First-principles data

We ran DFT (r2SCAN) on a (001)-oriented surface of Ba3SrTi4O12 in I4mm and found that its E_surf is 1.1 J/m2.
We ran r2SCAN+rVV10 on the (213) surface of Ta2Co2AlSb in I-42d (no spin) (remark: may be polar) and found that its E_surf is 2.8 J/m2.
When a (010)-oriented surface of Cs3WAsSe3 in Pnma is calculated with DFT (r2SCAN), the E_surf is 0.2 J/m2.
We ran DFT (r2SCAN) on a (111)-oriented surface of Ta4FeSiB2 in I4/mcm and found that its E_surf is 3.2 J/m2.
When a (02-21)-oriented surface of CuTaO3 in R-3c is calculated with DFT (PBEsol), the E_surf is 0.8 J/m2.
We ran DFT (r2SCAN) on a (10-10)-oriented surface of La5Co12Al54 in P6/mmm (no spin) and found that its E_surf is 1.5 J/m2.
When a (10-2)-oriented surface of Gd8CuGa7O24 in P21/c is calculated with DFT (r2SCAN), the E_surf is 1.4 J/m2.
When a (010)-oriented surface of Ba5O(O2)4 in C2/m is calculated with DFT (r2SCAN), the E_surf is 0.5 J/m2.
When a (210)-oriented surface of SrAcAlTiO6 in P42/mmc is calculated with DFT (r2SCAN), the E_surf is 1.6 J/m2.
When a (010)-oriented surface of ZnBe3Se4 in Pmn21 is calculated with r2SCAN+rVV10, the E_surf is 0.6 J/m2.
When a (101)-oriented surface of CaCo2Pt2 in I4/mmm is calculated with DFT (r2SCAN), the E_surf is 1.1 J/m2.
We ran DFT (r2SCAN) on a (111)-oriented surface of ordered Hf0.5Ti0.5Al in I4/mmm and found that its E_surf is 1.9 J/m2.
When a (10-10)-oriented surface of Na4Sn3GeP4 in P3m1 is calculated with r2SCAN+rVV10 (remark: may be polar), the E_surf is 0.7 J/m2.
When the (11-2) surface of Y5Ta2O12 in C2/m is calculated with r2SCAN+rVV10, the E_surf is 1.2 J/m2.
We ran r2SCAN+rVV10 on a (110)-oriented surface of Li2Mg2Hg3Al2S9 in P1 and found that its E_surf is 0.6 J/m2.
When a (31-1)-oriented surface of Ca3Mg5F16 in P21/c is calculated with r2SCAN+rVV10, the E_surf is 0.6 J/m2.
When the (112) surface of PdAg3 in I4/mmm is calculated with DFT (r2SCAN), the E_surf is 1.0 J/m2.
When a (011)-oriented surface of FeCoGe2 in P21 is calculated with DFT (r2SCAN), the E_surf is 1.2 J/m2.
We ran DFT (r2SCAN) on the (111) surface of Co4GeSi7 in P-43m (no spin) and found that its E_surf is 1.6 J/m2.
We ran DFT (r2SCAN) on a (100)-oriented surface of WMo2Ni3Pd3 in Ama2 (no spin) and found that its E_surf is 2.1 J/m2.
When a (20-21)-oriented surface of CrAs (chromium arsenide) in P63/mmc is calculated with DFT (r2SCAN), the E_surf is 1.5 J/m2.
We ran DFT (r2SCAN) on the (211) surface of Mg2SiO4 in Fd-3m and found that its E_surf is 1.8 J/m2.
We ran DFT (PBEsol) on a (010)-oriented surface of Bi2Al4O9 in Pbam and found that its E_surf is 0.8 J/m2.
When a (110)-oriented surface of Ba2Cd3O5 in Immm is calculated with DFT (r2SCAN), the E_surf is 0.8 J/m2.
When a (130)-oriented surface of Li3GdI6 in C2/m is calculated with DFT (r2SCAN), the E_surf is 0.1 J/m2.
We ran DFT (r2SCAN) on a (01-15)-oriented surface of CuPt-ordered GaAs0.5P0.5 (remark: may be polar) and found that its E_surf is 1.1 J/m2.
We ran DFT (r2SCAN) on a (100)-oriented surface of OsSi2P4 in Cm (remark: may be polar) and found that its E_surf is 1.4 J/m2.
When a (101)-oriented surface of ordered Ta0.5Nb0.5N in Imm2 is calculated with DFT (r2SCAN), the E_surf is 3.0 J/m2.
We ran DFT (r2SCAN) on the (010) surface of CaAl3 in Cmcm and found that its E_surf is 0.8 J/m2.
When a (20-1)-oriented surface of Ba2YF7 in C2/c is calculated with DFT (r2SCAN), the E_surf is 0.6 J/m2.
We ran DFT (r2SCAN) on the (100) surface of GeAs2O5 in P21 and found that its E_surf is 0.1 J/m2.
We ran r2SCAN+U on the (1-10) surface of Mn2Cr5SbO12 in P-1 and found that its E_surf is 1.3 J/m2.